Crystal	Case	Functional	Remark	s-orbital spin population in the atom's PAW sphere [electrons]	p-electron spin moment of the atom within its PAW sphere [electrons]	n$_d$↑ − n$_d$↓ in the atom's PAW sphere [electrons]
amorphous InGaZnO$_4$ generated with a cooling rate of 3 K/ps	In atom (neighbours O at 2.05, 2.15, 2.21, 2.23 and 2.56 Å; nearest metal Zn at 3.14 Å; 1.99 Å from the defect) with the most spin in its sphere at an O vacancy (charge +1; the missing O was bonded to 2 In and 1 Zn; nearest metals Zn at 1.9 Å, In at 2.0 Å, In at 2.0 Å, Ga at 3.3 Å and Zn at 3.6 Å)	LAK on r2SCAN geometries	a learned potential made the glass; this form is never the stable one in HSE06	0.048	0.037	0.006